First-principles data

- NaAsTe$_{2}$ [Cc]: an optimally tuned hybrid (PBE-based) tuned short-range Fock exchange fraction α 35.7 %, spread of the Wannier function used for tuning 3.05 Å²
- Ca$_{2}$CdP$_{2}$ [Cmc2$_{1}$]: an optimally tuned hybrid (PBE-based) tuned short-range Fock exchange fraction α 22.6 %, spread of the Wannier function used for tuning 3.16 Å²
- RbNaGa$_{2}$H$_{4}$ [P2$_{1}$/m]: an optimally tuned hybrid (PBE-based) tuned short-range Fock exchange fraction α 40.1 %, spread of the Wannier function used for tuning 4.83 Å²
- RbTl$_{3}$InF$_{7}$ [P1]: an optimally tuned hybrid (PBE-based) tuned short-range Fock exchange fraction α 59.6 %, spread of the Wannier function used for tuning 2.56 Å²
- RaTiO$_{3}$ [Pm$\bar{3}$m]: an optimally tuned hybrid (PBE-based) tuned short-range Fock exchange fraction α 19.9 %, spread of the Wannier function used for tuning 1.81 Å²
- Sn$_{5}$S$_{2}$I$_{6}$ [C2/m]: an optimally tuned hybrid (PBE-based) tuned short-range Fock exchange fraction α 38.3 %, spread of the Wannier function used for tuning 2.60 Å²
- TlAgSe [Pnma]: an optimally tuned hybrid (PBE-based) tuned short-range Fock exchange fraction α 21.6 %, spread of the Wannier function used for tuning 6.20 Å²
- Rb$_{2}$Te$_{2}$ [P2/m]: an optimally tuned hybrid (PBE-based) tuned short-range Fock exchange fraction α 41.1 %, spread of the Wannier function used for tuning 2.99 Å²
- ZnSc2S4 [Fd-3m]: an optimally tuned hybrid (PBE-based) tuned short-range Fock exchange fraction α 30.6 %, spread of the Wannier function used for tuning 2.19 Å²
- ScHf2TiN5 [Cm]: an optimally tuned hybrid (PBE-based) tuned short-range Fock exchange fraction α 13.7 %, spread of the Wannier function used for tuning 1.90 Å²
- LuAgF$_{4}$ [P$\bar{6}$]: an optimally tuned hybrid (PBE-based) tuned short-range Fock exchange fraction α 48.0 %, spread of the Wannier function used for tuning 1.53 Å²
- Ba$_{4}$O(IO$_{6}$)(OH) [Amm2]: an optimally tuned hybrid (PBE-based) tuned short-range Fock exchange fraction α 22.0 %, spread of the Wannier function used for tuning 2.32 Å²
- Li2SrCa2O4 [R-3m]: an optimally tuned hybrid (PBE-based) tuned short-range Fock exchange fraction α 27.3 %, spread of the Wannier function used for tuning 1.26 Å²
- NaYCdO$_{3}$ [C2/m]: an optimally tuned hybrid (PBE-based) tuned short-range Fock exchange fraction α 24.5 %, spread of the Wannier function used for tuning 1.23 Å²
- TlAuF$_{4}$ [P4/mbm]: an optimally tuned hybrid (PBE-based) tuned short-range Fock exchange fraction α 60.0 %, spread of the Wannier function used for tuning 2.02 Å²
- chalcopyrite CuAlS$_{2}$: an optimally tuned hybrid (PBE-based) tuned short-range Fock exchange fraction α 26.7 %, spread of the Wannier function used for tuning 2.81 Å²
- Tl$_{3}$OI [P6$_{3}$/mmc]: an optimally tuned hybrid (PBE-based) tuned short-range Fock exchange fraction α 33.4 %, spread of the Wannier function used for tuning 3.07 Å²
- ZnTiN$_{2}$ [P3m1]: an optimally tuned hybrid (PBE-based) tuned short-range Fock exchange fraction α 13.0 %, spread of the Wannier function used for tuning 1.70 Å²
- NaTlSe2 [I4/mcm]: an optimally tuned hybrid (PBE-based) tuned short-range Fock exchange fraction α 26.8 %, spread of the Wannier function used for tuning 2.31 Å²
- CsPaS$_{3}$ [Pm$\bar{3}$m]: an optimally tuned hybrid (PBE-based) tuned short-range Fock exchange fraction α 25.6 %, spread of the Wannier function used for tuning 2.66 Å²
- LiLa$_{2}$NbO$_{6}$ [R$\bar{3}$]: an optimally tuned hybrid (PBE-based) tuned short-range Fock exchange fraction α 22.6 %, spread of the Wannier function used for tuning 1.49 Å²
- LiAlTe$_{2}$ [Cc]: an optimally tuned hybrid (PBE-based) tuned short-range Fock exchange fraction α 41.9 %, spread of the Wannier function used for tuning 2.72 Å²
- LiSrP [P6$_{3}$/mmc]: an optimally tuned hybrid (PBE-based) tuned short-range Fock exchange fraction α 26.6 %, spread of the Wannier function used for tuning 3.30 Å²
- LiGaO$_{2}$ [Pna2$_{1}$]: an optimally tuned hybrid (PBE-based) tuned short-range Fock exchange fraction α 30.4 %, spread of the Wannier function used for tuning 0.95 Å²